| Crystal | Case | Functional | Remark | Relative weight of the specified vibration in the band [%] |
|---|---|---|---|---|
| bare ruthenium (0001) substrate | band of the skeletal bend at C bonded to O, two Ru and W (mixed with the skeletal bend at C bonded to O and W; skeletal bend at W bonded to five C and four Ru; the highest in wavenumber of 3 such; one mode per cell) at the reacting site before the step W(CO)5* → W(CO)4* + CO* (earlier: W(CO)6 dissociates at its bond to CO), 1.0 nm² supercell | r²SCAN+rVV10 | - | 29 |
| low-cristobalite SiO2(101) (single-silanol coverage: 4.9 nm⁻²) | band of the wag of CH2 bonded to C and Ru (mixed with the bend of OH bonded to Si; the lower in wavenumber of 2 such; one mode per cell) at the reacting site after the step O-H* + Ru(EtCp)(dmpd) → O-Ru(dmpd)* + EtCpH (dmpd = 2,4-dimethylpentadienyl), 1.6 nm² supercell | r²SCAN+rVV10 | the product may have lower forms | 55 |
| hydroxylated (0001) surface of α-Al2O3 at a bridging OH coverage of 15.3 nm⁻² | band of the rock of CH3 bonded to Si (mixed with the antisymmetric Si-C stretch of CH3 bonded to Si; the 3rd highest in wavenumber of 3 such; one mode per cell) at the reacting site before the step O-SiMe3* + ZnEt2 → O-ZnEt* + SiMe3Et (earlier: SiMe3(NMe2) binds at O-H and loses NMe2 as HNMe2), 1.4 nm² supercell | r²SCAN+rVV10 | - | 60 |
| β-Si3N4(0001) with 6.0 NH2 and 6.0 NH per nm² | band of the rock of NH2 bonded to Si (mixed with the antisymmetric Si-N stretch of NH bonded to two Si; 4 modes per cell) at the reacting site before the step N-H* + HfCl4 → N-HfCl3* + HCl, 1.5 nm² cell | r²SCAN+rVV10 | less sure, as it couples to atoms that were held | 71 |